Calculated properties

| Compound | Space group | System | Method | Paramagnetic-phase gap from DMFT optics [eV] | R(633 nm) from DMFT [%] | DMFT-calculated linear absorption coefficient for 633 nm light [per μm] | E(α = 5 μm⁻¹) in DMFT (insulator) [eV] | Solar-weighted absorptance of the 200-nm-thick insulator film from dynamical mean-field theory [%] |
|---|---|---|---|---|---|---|---|---|
| CaLa2CoO6 | P2_1/c, #14 | double counting: following, bands: pbesol, kelvin: 600, wavelength: 633 | PBEsol+DMFT at 600 K with no U on the anions | 0.4 | 21 | 6.4 | 1.3 | 71 |